First-principles data

[GW (G0W0 from PBE)] wurtzite aluminum antimonide (space group P6₃mc), +2.25% isotropic strain within the (0001) plane: calculated VBM–CBM gap = 1.25 eV [observed: unstrained AlSb (phase not stated): band gap = 1.6 eV (indirect, conduction minimum at X)]
[PET-OMat-S (machine-learned potential)] Ir4GeSi3 (space group R3): bulk modulus K = 228 GPa